First-principles data

With r²SCAN, we obtain for Al1 Pt1 Sc2 (No. 123) a states at Fermi level with spin-orbit coupling of 0.34 per eV per atom and a cohesive energy with spin-orbit coupling of 5.09 eV/atom.
Calculations on Gd2Au2Sn (P4/mbm) with r²SCAN yield a bulk modulus of 87 GPa.
Calculations on Y4GeSbTe2 (P2/m) with r²SCAN+rVV10 yield an elastic constant (C11) of 120 GPa, an elastic constant (C12) of 34.1 GPa, an elastic constant (C13) of 45.0 GPa, an elastic constant (C22) of 123 GPa, an elastic constant (C23) of 45.9 GPa and an elastic constant (C33) of 104 GPa.
Calculations on Al1 Ga1 Pt2 Ti2 (No. 187) with r²SCAN yield a largest spin moment within a sphere of 0.43 μB.